Calculated properties

compound; system; method; remark; C_Q(⁴³Ca) [MHz]; quadrupolar asymmetry parameter η_Q; integrated spin magnetization in the atom's Voronoi volume [electrons]; s contribution to the site's PAW-sphere spin magnetisation [electrons]; N_p↑ − N_p↓ in the atom's PAW sphere [electrons]; integrated d spin density inside the atomic PAW sphere [electrons]
GaN; Ca-Cd pair (Ca_Ga–Cd_Ga), charge +1, spin 3/2, about C1 symmetry, nucleus: Ca with 4 N at 2.19 to 2.26 Å, part of the defect, 2.26 Å from the atom with the most spin; DFT-HSE06; "a state with opposed spins is lower; the ground state is unsure"; -2.91; 0.87; 0.069; 0.009; 0.016; 0.046